With r2SCAN, we obtain for the (11-28)[1-100] symmetric tilt grain boundary in hcp Ru (remark: not checked against measurements) a work of separation of 4.52 J/m².
Calculations on gaseous CHF2CF2CHF2 (name: 1,1,2,2,3,3-hexafluoropropane) with binary-encounter-Bethe (BEB) theory on Hartree-Fock orbitals with an ωB97M-V threshold (remark: not checked against measurements; its ionization threshold is unsure) yield an electron energy at the peak of the ionisation cross section of 122 eV.
Calculations on a C atom (bonded to 3 H and C) of intact adsorbed acetic acid on pristine molybdenum (110) substrate (0.89 nm⁻² coverage) with r²SCAN+rVV10 yield a minimum C–H bond length of 1.09 Å, a maximum C–H bond length of 1.10 Å, an internuclear distance of the carbon-carbon bond of 1.50 Å and a height above the topmost non-hydrogen atom of the adsorbate-free surface of 3.4 Å.
Calculations on CF<sub>2</sub> adsorbed on the clean La<sub>2</sub>O<sub>3</sub>(0001) surface of the hexagonal phase (coverage 0.83 per nm², reacted: split into CO (with O from the surface, on La) and 2 × F (on La), 2 C-F bonds opened) with ωB97M-V//r²SCAN+rVV10 (remark: not checked against measurements; other products may be lower) yield a reactive adsorption energy relative to the gas-phase molecule (negative = exothermic) of -4.65 eV.
With HSE06 on r²SCAN+rVV10 geometries, we obtain for a 4-layer stack of H-MoTe2 in AbA CaC BcB CbC stacking (site order: bottom to top, uppercase = anion) (remark: not checked against measurements) a calculated E<sub>g</sub> of 1.33 eV.
With r2SCAN, we obtain for Br on O's site at the I2 stacking fault on (0001) in ZnO [P63mc] (charge +1) (remark: not checked against measurements) a dopant segregation energy at the site closest to the fault plane, taken from the side of the polar fault with the lower dopant energy, negative values meaning segregation is favored of -0.028 eV and a minimum segregation energy over sites near the planar fault, for the side of the polar fault on which the defect has the lower energy, negative if bound to the fault of -0.039 eV.
Calculations on HCOOH adsorbed on H-terminated Si(110), with one H on each top Si atom (coverage 0.80 × 10¹⁴ cm⁻², molecular state) with RPBE-D3//r²SCAN+rVV10 (remark: not checked against measurements; at best metastable, as a reacted form is lower in r2SCAN+rVV10) yield an electronic adsorption energy ΔE<sub>ads</sub>, exothermic negative of -0.19 eV.
With PBEsol, we obtain for the band of the C-C stretch of CH bonded to two C and Hf (the higher in wavenumber of 2 such; 2 modes per cell) at the reacting site before the step O-H* + O-Hf(C5H5)(NMe2)2* → (O)2Hf(C5H5)(NMe2)* + HNMe2 (earlier: HfCp(NMe2)3 binds at O-H and loses NMe2 as HNMe2) on amorphous SiO<sub>2</sub> surface carrying 4.1 × 10¹⁴ OH/cm² (lateral cell size 1.5 nm²) (remark: not checked against measurements; one small patch, and a learned potential made the glass; rough, from few k-points) an infrared band strength per cell, summed over the two in-plane axes of 0.2 km/mol.
Calculations on a free-standing 0.58 nm diameter [2-1-10] nanowire of MoP [P-6m2, no. 187] (6-atom Mo<sub>3</sub>P<sub>3</sub> repeat unit, axial transport at 300 K) with RPBE on rescaled r²SCAN geometries (remark: not checked against measurements; functionals differ widely on its moments; its moments gain little, and may vanish with more k-points) yield a ballistic conductance at -0.2 eV relative to the Fermi level of 2.23 G₀, a ballistic conductance at -0.1 eV relative to the Fermi level of 2.88 G₀, a ballistic conductance at +0.1 eV relative to the Fermi level of 2.98 G₀ and a ballistic conductance at +0.2 eV relative to the Fermi level of 1.18 G₀.
With r2SCAN, we obtain for F_i in a-In-Zn-O (In:Zn = 2:1) (site where it relaxes to a fluoride ion in charge state -1, d(F–Zn) = 2.05, 2.34 Å, d(F–In) = 2.25 Å, E<sub>F</sub> = E<sub>CBM</sub>, μ_F = ½E(F<sub>2</sub>)) (remark: a learned potential made the glass; not checked against measurements; one site in one model) a formation energy of the defect in the -1 charge state of -2.93 eV.
With ωB97M-V//ωB97X-D3(BJ), we obtain for Hf(NH<sub>2</sub>)<sub>2</sub> → Hf(NH<sub>2</sub>) + NH<sub>2</sub> (gas phase) (remark: not checked against measurements; the spin-orbit correction may lower a closed shell slightly too much) a BDE at 0 K of 4.42 eV.
Calculations on one CO2 molecule in phosphosilicate glass (PSG) with P:Si = 1:8 (Si<sub>32</sub>P<sub>4</sub>O<sub>74</sub> model) (min.-energy site, 1 cell, d(center–nearest atom) = 2.98 Å in pristine glass, min. contact d(C···O) = 2.97 Å) with rev-vdW-DF2 on r²SCAN+rVV10 geometries (remark: not checked against measurements; the glass is a bond-switching model) yield a solution energy E<sub>sol</sub> (gas-phase reference, negative = bound) of -0.46 eV.
Calculations on NH* → H* + N* on Al-terminated γ-TiAl(110) with harmonic transition-state theory on rev-vdW-DF2 (remark: this method missed its lab check on barriers) yield a log₁₀ of the forward rate constant k<sub>f</sub> (s⁻¹) at 200 °C of 4.6, a log₁₀ of the forward rate constant k<sub>f</sub> (s⁻¹) at 300 °C of 6.1, a log₁₀ of the forward rate constant k<sub>f</sub> (s⁻¹) at 400 °C of 7.2 and a base-10 logarithm of the per-site reverse rate constant in s⁻¹ at 300 °C and unit coverages of -1.0.
With PBEsol, we obtain for a single Ru adatom on Cu(100) with 0.25 ML Mo substituted into the top layer (remark: the added element's arrangement is assumed) a shortest distance to an Mo atom at the most stable adsorption site of 2.13 Å, a height above the topmost atom of the clean surface at the most stable adsorption site of 1.44 Å, a Bader charge at the most stable site of -0.20 e and an adatom local spin magnetic moment, magnitude, by Hirshfeld analysis at the energetically most favorable site of 0.19 μB.
Calculations on the reaction MoHCl<sub>4</sub>(g) + e⁻ → MoCl<sub>4</sub>⁺(g) + H⁻(g) + e⁻ with ωB97M-V//ωB97X-D3(BJ) (remark: not checked against measurements) yield a thermochemical reaction threshold ΔE(0 K) of 9.45 eV.
Calculations on the inversion domain boundary of the type IDB* on (10-10) in SiC [P63mc] (repeated every 30 Å) with r2SCAN (remark: not checked against measurements; a shift away from the gap comes only from the repetition) yield a calculated narrowing of the energy gap E<sub>g</sub> of -0.006 eV, a valence band maximum relative to that of the perfect crystal of 0.016 eV and an E<sub>CBM</sub> − E<sub>CBM</sub>(perfect crystal) of 0.021 eV.
With ωB97M-V/SMD//B3LYP-D4, we obtain for the third intermediate in the aqueous cleavage of the Si-O bond of SiF3-OSi(OSiH3)3 (a cluster model of SiO2) by HF with H3O⁺ (3 further explicit waters, etchant at 1 mol/L, its parts already together, associative path; at this point: adduct) a WBI of the Si–O bond to the leaving group of 0.38, an IAO atomic charge at the Si centre of 2.01 e and a partial charge on the leaving oxygen from intrinsic atomic orbital analysis of -0.83 e.
With r²SCAN-D4//ωB97X-D3(BJ), we obtain for the gas-phase dissociative ionization e⁻ + SiMe2(OEt)2 → SiMe2(OEt)⁺ + OEt + 2 e⁻ (remark: not checked against measurements; a structure keeps a stray imaginary mode) a thermochemical reaction threshold ΔE(0 K) of 10.80 eV.
With rev-vdW-DF2, we obtain for the reaction HCHO(g) → 1/2 CO2(g) + 1/2 CH4(g) (remark: not checked against measurements) a reaction energy (electronic) of -1.35 eV, a free energy of reaction, ΔG<sub>r</sub>, at 200 °C and a partial pressure of 1 bar for each gas of -1.21 eV, a free energy of reaction, ΔG<sub>r</sub>, at 300 °C and a partial pressure of 1 bar for each gas of -1.19 eV and a free energy of reaction, ΔG<sub>r</sub>, at 400 °C and a partial pressure of 1 bar for each gas of -1.17 eV.
Calculations on the reaction CH3I* → CH3* + I* on Si-terminated tetragonal MoSi2(112) with harmonic transition-state theory on optB88-vdW//rev-vdW-DF2 (remark: the same calculation in rev-vdW-DF2 missed its lab check on barriers) yield a log₁₀ of the forward rate constant k<sub>f</sub> (s⁻¹) at 200 °C of 7.5, a log₁₀ of the forward rate constant k<sub>f</sub> (s⁻¹) at 300 °C of 8.3, a log₁₀ of the forward rate constant k<sub>f</sub> (s⁻¹) at 400 °C of 8.8, a base-10 logarithm of the per-site reverse rate constant in s⁻¹ at 300 °C and unit coverages of -9.5 and a log10 of the reactive sticking coefficient at 300 °C of -2.0.
Calculations on the gas-phase dissociative ionization e⁻ + WOCl4(OH2) → WCl4(OH2)⁺ + O + 2 e⁻ with r²SCAN-D4//ωB97X-D3(BJ) (remark: not checked against measurements) yield a thermochemical reaction threshold ΔE(0 K) of 13.81 eV.
With r²SCAN+rVV10, we obtain for an N DB with three Ga back bonds near the Al<sub>2</sub>O<sub>3</sub>/(0001) GaN interface (1.1 Å into the GaN from interface 2, the N face, (000-1), of GaN against Al2O3, total charge 0, reaction: among the atoms of N• + H2, a step that breaks N-H and forms N-H) (remark: one path at one site in one model; not checked against measurements) a relative energy of the initial state (zero: separated neutral dangling bond and H<sub>2</sub> gas molecule) of 0.14 eV, an E<sub>FS</sub> − E(DB⁰) − E(H<sub>2</sub>, gas) of 0.14 eV and a ΔE of reaction, isolated reactants to isolated products of -0.14 eV.
With r²SCAN+rVV10, we obtain for the band of the O-H stretch of OH bonded to two Al (mixed with the O-H stretch of weakly hydrogen-bonded OH bonded to two Al; one mode per cell) at the reacting site after the step O-H* + SiH2Cl2 → O-SiH2Cl* + HCl on OH-terminated α-Al<sub>2</sub>O<sub>3</sub>(0001) with 15.3 bridging OH nm⁻² (lateral cell size 1.4 nm²) (remark: the product may have lower forms) an average interatomic distance in the bonds that stretch of 0.959 Å, a Cartesian IFC between the bonded atoms in the bond direction of 49.2 eV/Å² and a fraction of the band's vibrational character from the assigned motion of 51 %.
Calculations on Na migration by the interstitial mechanism in HfN [Fm-3m] with r2SCAN yield a q<sub>Bader</sub>(Na) at the transition state of 0.73 e, a local magnetic moment on Na in the transition state of 0.0 μB, a relaxation volume ΔV<sub>rel</sub> at the transition state of 19.3 Å3, a closest Na-N contact in the saddle-point configuration of 1.94 Å and a closest Na-Hf contact in the saddle-point configuration of 2.16 Å.